Computed values

formula; space group; system; functional; calculated Eg [eV]; measured
stannite Cu₂HgSe₄Sn; I4̄2m; +0.75% shear deformation between [001] and [110]; DFT (PBE); 0.00; unstrained Cu2HgSe4Sn (stannite, I-42m): band gap 0.17 eV (300 K, direct)
rhombohedral AlBiO₃; R3m; -; DFT (PBE); 2.58; -
cubic Al₄MgO₈Sn; F4̄3m; -; PBE+D3; 1.54; -
orthorhombic MnSe; Cmc2₁; -; r2SCAN0; 4.63; MnSe (NaCl type, Fm-3m): band gap 2.5 eV